First-principles data

1. otherwise H-passivated Si(001)-(2×1) surface, band of the Si-H stretch of SiH2 bonded to two Si (the higher in wavenumber of 2 such; one mode per cell) at the reacting site before the step Cl* + H* → HCl(g) (with one atom from each of two neighbouring top atoms that aren't dimerised (SiH-Cl and SiH-H); each site atom also has an outer H), cell area 2.4 nm²: DFT (PBEsol) (remark: not checked against measurements) IR intensity per cell from the dynamic dipole normal to the surface 2.2 km/mol
2. Co3O4 [Fd-3m]: rev-vdW-DF2 (remark: open d shells are described poorly without a U) d_min(Co-Co) 2.845 Å, shortest cobalt-oxygen distance 1.916 Å, d_min(O-O) 2.560 Å
3. tetragonal HfO2 (P42/nmc) whose cation sites are 6.25% Y and 3.12% Ce and whose O sites are 1.56% vacant for charge compensation, fully relaxed, single Hf29Y2CeO63 SQS: DFT-LDA (remark: the same calculation in r2SCAN+rVV10 missed its lab check) energy above the polar orthorhombic phase (Pca2_1) 20.9 meV per formula unit
4. an O vacancy holding one H in amorphous In-Ga-Zn oxide (In:Ga:Zn = 2:1:3), charge -1, with H bonded to In at 1.78 Å, Zn at 1.80 Å, and 2.48 Å from the nearest O: DFT (r2SCAN) (remark: a learned potential made the glass; this method's wavenumbers just missed their lab check) highest harmonic vibrational frequency of H 1677 1/cm, net atomic charge of H from Bader analysis -0.46 e
5. the gas-phase dissociation AsH2(SiH3)⁺ → AsH2 + SiH3⁺: ωB97M-V//ωB97X-D3(BJ) (remark: not checked against measurements) E_diss at 0 K 1.87 eV
6. β-Ga2O3 (C2/m) with Sn on 2.5% of the Ga sites (9.5×10²⁰ cm⁻³), periodic array of neutral dopants, site beside 6 O, at the undoped r2SCAN lattice, no spin-orbit coupling: HSE06 on r2SCAN geometries (remark: this method missed its lab check) BM shift (undoped host, RBA, same electron density n) 1.058 eV, rigid-band electron optical effective mass of the undoped host at equal carrier density 0.413 m0, unscreened plasmon energy of the undoped host at matched electron density in the rigid-band approximation (RBA) 1.78 eV
7. single gas-phase pair of neutral Rb and Rh atoms, energetically most favorable electronic state identified: scalar-relativistic r2SCAN HOMO level at 1.3 Å separation -5.75 eV, HOMO level at 1.4 Å separation -5.48 eV, HOMO level at 1.5 Å separation -5.06 eV, HOMO level at 1.6 Å separation -4.42 eV, HOMO level at 1.8 Å separation -3.48 eV, HOMO level at 2 Å separation -2.85 eV
8. wurtzite GaN (11-20) slab model (space group P63mc, 10 cation layers, no substrate), H2O uptake: 3 per 29 Å² per face: r2SCAN+rVV10 (remark: not checked against measurements; some molecules are loosely bound and turn easily; sensitive to the arrangement of H) interlayer relaxation between cation layers 1 and 2 relative to the bulk (numbered from the surface with the higher vacuum level) 2.9 %, interlayer relaxation between cation layers 2 and 3 relative to the bulk (numbered from the surface with the higher vacuum level) -1.5 %, interlayer relaxation between cation layers 3 and 4 relative to the bulk (numbered from the surface with the higher vacuum level) 0.7 %, interlayer relaxation between cation layers 4 and 5 relative to the bulk (numbered from the surface with the higher vacuum level) -0.5 %, interlayer relaxation between cation layers 5 and 6 relative to the bulk (numbered from the surface with the higher vacuum level) 0.3 %, interlayer relaxation between cation layers 6 and 7 relative to the bulk (numbered from the surface with the higher vacuum level) -0.6 %
9. (110) face of molybdenum with a half monolayer of atomic oxygen adsorbed in threefold hollow positions (2×1 periodicity), inhibitor layer of (dimethylamino)trimethylsilane (bound by SiMe3(NMe2) → SiC3H9* + C2H6N*), 1.82 nm² supercell, coverage of 0.6 molecules/nm²: r2SCAN+rVV10 (remark: sensitive to the site) work function 4.34 eV
10. amorphous GaZnO_x (Ga/Zn = 1/5), Zn atom (bonded to 4 O at 1.94 to 2.19 Å), defect-free, melt-quenched sample 1: LAK on r2SCAN geometries (remark: such values missed their lab check; a learned potential made the glass) nuclear quadrupole coupling constant C_Q of ⁶⁷Zn 23.7 MHz
11. C_Si in TiSi2(111) (C54 phase, Si termination, depth 4.4 Å), a < b < c setting, C relaxes off-site: r2SCAN+rVV10 on rescaled rev-vdW-DF2 geometries (remark: the same calculation in rev-vdW-DF2 missed its lab check on pure metals; the clean surface is partly reconstructed) substitutional defect formation energy (μ_C from gaseous CH4 minus 2 H2, μ_Si from bulk solid Si) 4.02 eV
12. α-quartz SiO2 [P3221], P on Si's site next to interstitial H, charge -1, spin 1/2, about C1 symmetry, nucleus: Si with 4 O at 1.59 to 1.63 Å, 2.97 Å from the atom with the most spin: PBEsol on HSE06 geometries (remark: this charge is never the stable one) Voronoi spin population of the atom 0.010 electrons